We ran HSE06 with spin–orbit coupling on the AlGaP (Al content 68.75%)/In0.125Al0.5625Ga0.3125P heterojunction, (110) orientation, at the in-plane lattice constant of GaP and found that its electron barrier from the first layer into the second is -0.0130 eV, its hole barrier from the first layer into the second is -0.160 eV, its calculated first layer's gap is 2.19 eV and its calculated second layer's gap is 2.02 eV.
When the InAlAs (In content 62.5%)/InP heterojunction, (001) orientation, at the in-plane lattice constant of InP is calculated with HSE06 with spin–orbit coupling, the electron barrier from the first layer into the second is -0.0466 eV, the hole barrier from the first layer into the second is 0.282 eV, the calculated first layer's gap is 1.15 eV and the calculated second layer's gap is 1.38 eV.
We ran HSE06 with spin–orbit coupling on the Zn0.125Mg0.875S0.5Se0.5/ZnCdS (Zn content 12.5%) heterojunction, (001) orientation, at the in-plane lattice constant of InP and found that its electron barrier from the first layer into the second is -1.09 eV, its hole barrier from the first layer into the second is -0.321 eV, its calculated first layer's gap is 3.54 eV and its calculated second layer's gap is 2.12 eV.
We ran HSE06 with spin–orbit coupling on the In0.0625Al0.875Ga0.0625Sb/AlGaSb (Al content 6.25%) heterojunction, (001) orientation, at the in-plane lattice constant of GaSb and found that its electron barrier from the first layer into the second is -0.395 eV, its hole barrier from the first layer into the second is -0.337 eV, its calculated first layer's gap is 1.37 eV and its calculated second layer's gap is 0.640 eV.
When AgNbO3/PbHf0.5Ti0.5O3 on PbHf0.75Ge0.25O3(001) is calculated with a dielectric-dependent hybrid with spin–orbit coupling (remark: this method failed a lab check: barrier for electrons), the electron barrier from the first layer into the second is 1.08 eV.
We ran HSE06 with spin–orbit coupling on the AlAs/HgZnSe (Hg content 6.25%) heterojunction, (110) orientation, at the in-plane lattice constant of Hg0.0625Zn0.9375Se (remark: this method failed a lab check: barrier for electrons) and found that its electron barrier from the first layer into the second is -0.327 eV.
When the ZnCdSe (Zn content 43.75%)/Cd0.25Mg0.75S0.875Se0.125 heterojunction, (001) orientation, at the in-plane lattice constant of InP is calculated with HSE06 with spin–orbit coupling, the electron barrier from the first layer into the second is 0.741 eV, the hole barrier from the first layer into the second is 0.957 eV, the calculated first layer's gap is 1.68 eV and the calculated second layer's gap is 3.38 eV.
We ran HSE06 with spin–orbit coupling on Al0.1875Ga0.8125N/Al0.3125Ga0.6875N on GaN(0001) and found that its electron barrier from the first layer into the second is 0.141 eV, its calculated first layer's gap is 3.57 eV and its calculated second layer's gap is 3.80 eV.
When the ZnSeTe (Te content 93.75%)/Hg0.125Zn0.875Se0.1875Te0.8125 heterojunction, (001) orientation, at the in-plane lattice constant of ZnTe is calculated with HSE06 with spin–orbit coupling, the electron barrier from the first layer into the second is -0.411 eV, the hole barrier from the first layer into the second is 0.00504 eV, the calculated first layer's gap is 1.89 eV and the calculated second layer's gap is 1.49 eV.
When the Hg0.5625Zn0.4375S0.5Se0.5/HgZnS (Hg content 50%) heterojunction, (110) orientation, at the in-plane lattice constant of Zn0.875Mg0.125Se is calculated with HSE06 with spin–orbit coupling, the electron barrier from the first layer into the second is 0.111 eV, the hole barrier from the first layer into the second is 0.402 eV, the calculated first layer's gap is 1.02 eV and the calculated second layer's gap is 1.53 eV.
When Zn0.5625Cd0.4375Se/Hg0.1875Zn0.5Cd0.3125Se on Zn0.625Cd0.375Se(001) is calculated with HSE06 with spin–orbit coupling, the electron barrier from the first layer into the second is -0.322 eV, the hole barrier from the first layer into the second is -0.117 eV, the calculated first layer's gap is 1.80 eV and the calculated second layer's gap is 1.36 eV.
We ran HSE06 with spin–orbit coupling on the InGaP (In content 50%)/InAlP (In content 87.5%) heterojunction, (001) orientation, at the in-plane lattice constant of GaAs and found that its electron barrier from the first layer into the second is -0.152 eV, its hole barrier from the first layer into the second is -0.0722 eV, its calculated first layer's gap is 1.94 eV and its calculated second layer's gap is 1.72 eV.